When hexagonal Nb$_{4}$C$_{2}$SnS in P$\bar{6}$m2 is calculated with PET-OMat-S (machine-learned potential), the bulk modulus is 165 GPa.
We ran TASK on CsNa2P in Pmmn and found that its computed band gap is 2.23 eV.
We ran optB88-vdW on monoclinic Rh-Cu-Ag compound RhCu$_{3}$Ag in Cm and found that its formation energy is 0.12 eV per atom.
When Ru2Ni in P-3m1 is calculated with PET-OMat-S (machine-learned potential), the formation energy is 0.15 eV per atom.
When cubic cesium vanadium arsenide (CsVAs$_{2}$) in Fd$\bar{3}$m is calculated with OFR2, the volume is 35.6 Å³ per atom.
When monoclinic Bi$_{3}$SbTe$_{6}$ in Cm is calculated with r2SCAN+D3(BJ), the mean distance from Bi to its 6 nearest neighbours is 3.157 Å and the mean distance from Sb to its 6 nearest neighbours is 3.112 Å.
We ran HSE06 on tetragonal Ti-Sn compound Ti$_{3}$Sn in P4/mmm and found that its density of states within about 0.2 eV of the Fermi level is 0.838 states/eV per atom and its mean Fermi velocity is 2.222 10⁵ m/s.
When monoclinic nickel platinum silver oxide (NiPtAg$_{2}$O$_{4}$) in P2/m ([010] axis strained uniaxially by +3%) is calculated with r2SCAN (remark: without LO-TO splitting), the highest zone-center phonon frequency is 678 cm⁻¹.
When monoclinic cadmium mercury zinc sulfide (Cd$_{2}$HgZnS$_{4}$) in Cm is calculated with Stillinger-Weber (force field), the volume is 23.6 Å³ per atom.
When tetragonal LuSb₂O₄Cl in P4/mmm, tetragonal is calculated with MACE-MPA-0 (machine-learned potential), the lowest optical phonon at the zone centre (negative if imaginary) is 72.49 cm⁻¹.
We ran SCAN+rVV10 on trigonal silver boride (Ag$_{2}$B) in P$\bar{3}$m1 and found that its density of states within about 0.2 eV of the Fermi level is 0.247 states/eV per atom.
When CdHgZn4Se2Te4 in C2 is calculated with Stillinger-Weber (force field), the volume is 28.1 Å³ per atom.
When cubic Ti-Ru-Rh-Mg compound TiRuRhMg in F$\bar{4}$3m is calculated with PBEsol, the elastic Debye temperature is 434.3 K.
When tetragonal Au-Sn-Bi compound Au$_{3}$SnBi$_{2}$ in I4/mmm is calculated with LDA, the volume is 23.6 Å³ per atom.
We ran PBEsol on rhombohedral yttrium aluminum oxide (YAl$_{3}$O$_{6}$) in R$\bar{3}$ and found that its static dielectric constant is 13.2.
When trigonal sodium iridium telluride (NaIrTe$_{2}$) in P$\bar{3}$m1 is calculated with r2SCAN, the mean electron effective mass is 0.26 electron masses.
Experiment gives ZrSe2 (P-3m1) an optical gap of 1.2 eV (C6 (CdI2 type), 298 K). We ran optB88-vdW on 1T-zirconium diselenide in P$\bar{3}$m1 and found that its computed band gap is 0.31 eV.
We ran LDA on monoclinic AlGa$_{2}$PO$_{7}$ in Cm and found that its energy of mixing from Al3PO7 and Ga3PO7 in the R3m structure is 1.647 meV/atom.
We ran HSE06 on triclinic CsHgBiBr$_{3}$Cl$_{3}$ in P1 (using the RbHgBiBr$_{3}$Cl$_{3}$ cell parameters) and found that its computed band gap is 3.66 eV.
When monoclinic Pb$_{2}$Sn$_{2}$Se$_{2}$STe in Cm (+3% equibiaxial strain in (001), other strain components zero) is calculated with r2SCAN, the energy relative to the unstrained cell is 13.95 meV/atom and the mean in-plane stress, positive in tension is 1.898 GPa.
When rhombohedral beryllium cadmium zinc telluride (Be$_{2}$Cd$_{2}$ZnTe$_{5}$) in R3m is calculated with PBEsol, the hole mass (harmonic mean over directions) is 0.271 m_e.
When rhombohedral ordered InSe$_{0.75}$S$_{0.25}$ in R3m is calculated with rVV10, the volume is 29.8 Å³ per atom.
We ran PET-MAD-S 1.6 (machine-learned potential) on hexagonal zirconium tantalum aluminum carbide (ZrTaAlC) in P$\bar{6}$m2 (remark: without LO-TO splitting) and found that its highest zone-center phonon frequency is 607 cm⁻¹.
When C3IN in P21/m is calculated with HSE06+D3, the mean distance from the I site to its first shell of neighbours is 1.970 Å.
When hexagonal Ti-Ag compound TiAg$_{2}$ in P6/mmm is calculated with r2SCAN, the formation energy is 0.11 eV per atom.
We ran PET-OMat-S (machine-learned potential) on cubic ordered Mg$_{0.75}$Zn$_{0.25}$Te in P$\bar{4}$3m and found that its mean lattice thermal conductivity at 300 K is 10.03 W/(m K) and its mean lattice thermal conductivity at 300 K with a single isotope of each element is 10.36 W/(m K).
We ran HISS on orthorhombic calcium pyroniobate in Cmc2$_{1}$ and found that its mean electron effective mass is 1.05 electron masses.
We ran r2SCAN on monoclinic scandium indium yttrium nitride (Sc$_{3}$In$_{2}$YN$_{6}$) in P2/m and found that its volume is 12.5 Å³ per atom.
When tetragonal lithium zinc aluminum selenide (LiZn$_{2}$AlSe$_{4}$) in I$\bar{4}$ is calculated with OFR2, the formation energy is -0.94 eV per atom.
We ran vdW-DF-C09 on rhombohedral MoSTe in R3m (biaxially strained by +1% in the (0001) plane) and found that its computed smallest direct gap is 1.323 eV.
When tetragonal Hf-Ir compound Hf$_{2}$Ir in P4/mmm is calculated with MACE-MPA-0 (machine-learned potential), the bulk modulus is 157 GPa.
We ran r2SCAN+D3(BJ)-ATM on rhombohedral strontium scandium tantalum oxide (Sr$_{2}$ScTaO$_{6}$) in R$\bar{3}$ and found that its volume is 13.0 Å³ per atom.